DFT results

GGA-PBEsol run on NbWCo6 [Pmm2] finished: a-axis lattice constant = 4.052 Å, unit cell dimension b = 5.081 Å, lattice constant c = 4.439 Å, density = 11.45 g/cm3, average nearest-neighbor distance = 2.477 Å, Nb–neighbour distance averaged over the 12 closest atoms = 2.552 Å
r²SCAN run on FrK2As [Fm-3m, #225], barium substitutional on potassium (Ba(K)), 1 of 16 replaced (remark: doubtful: the k-mesh, or the interpolation on it, may be too coarse) finished: a-axis lattice constant = 8.408 Å, mean distance between the dopant and its 8 nearest neighbours = 3.618 Å, atomic volume change ΔΩ/Ω0 = 1.171 %
r²SCAN run on Ga19Pb2N9P12 [Cm], middle pair finished: a-axis lattice constant = 6.205 Å, unit cell dimension b = 10.85 Å, lattice constant c = 21.16 Å, shortest Pb–Pb distance = 3.409 Å
GGA-PBEsol run on Ti6Al2C, (111) film, about 14 Å thick (on the ordered crystal's own axes) finished: a-axis lattice constant = 5.772 Å, average nearest-neighbor distance = 2.246 Å, thickness between the outermost atoms = 11.93 Å
r²SCAN run on chalcopyrite MgGeAs2, silver substitutional on magnesium (Ag(Mg)), 1 of 10 replaced finished: a-axis lattice constant = 5.972 Å, lattice constant c = 11.01 Å, mean distance between the dopant and its 4 nearest neighbours = 2.573 Å, atomic volume change ΔΩ/Ω0 = -0.321 %
r²SCAN run on Hg5Zn2Se7 [P1], S substituting for Se (site 2 of 4), 1 in 14 finished: a-axis lattice constant = 6.040 Å, unit cell dimension b = 7.338 Å, lattice constant c = 9.500 Å, mean distance between the dopant and its 4 nearest neighbours = 2.525 Å, atomic volume change ΔΩ/Ω0 = -0.938 %
r²SCAN run on L12 Ni3Fe [Pm-3m, #221], tin substitutional on nickel (Sn(Ni)), 1 of 24 replaced finished: a-axis lattice constant = 3.547 Å, mean distance between the dopant and its 12 nearest neighbours = 2.595 Å, atomic volume change ΔΩ/Ω0 = 2.880 %
r²SCAN run on Zr5CoPb3 [P63/mcm], Cu substituting for Co, 1 in 4 finished: a-axis lattice constant = 8.763 Å, lattice constant c = 5.915 Å, mean distance between the dopant and its 6 nearest neighbours = 2.686 Å, atomic volume change ΔΩ/Ω0 = 0.378 %
r²SCAN run on SrPdAuAs2 [P4/nmm, #129] finished: a-axis lattice constant = 4.513 Å, lattice constant c = 10.28 Å, density = 8.582 g/cm3, average nearest-neighbor distance = 2.717 Å, closest atom–atom distance = 2.480 Å
r²SCAN run on SnGe [P-1], Al substituting for Sn (site 2 of 3), 1 in 12 finished: a-axis lattice constant = 4.306 Å, unit cell dimension b = 7.484 Å, lattice constant c = 11.33 Å, mean distance between the dopant and its 4 nearest neighbours = 2.595 Å, atomic volume change ΔΩ/Ω0 = -1.592 %
HSE run on Co2B2O5 [P-1, #2], iron substitutional on cobalt (Fe(Co)) (site 2 of 2), 1 of 8 replaced finished: a-axis lattice constant = 3.198 Å, unit cell dimension b = 6.153 Å, lattice constant c = 9.277 Å, mean distance between the dopant and its 6 nearest neighbours = 2.143 Å, atomic volume change ΔΩ/Ω0 = 0.485 %
HSE run on RbMnO4 [Pnma, #62], rhenium substitutional on manganese (Re(Mn)), 1 of 4 replaced finished: a-axis lattice constant = 9.523 Å, unit cell dimension b = 6.097 Å, lattice constant c = 7.822 Å, mean distance between the dopant and its 4 nearest neighbours = 1.718 Å, atomic volume change ΔΩ/Ω0 = 3.202 %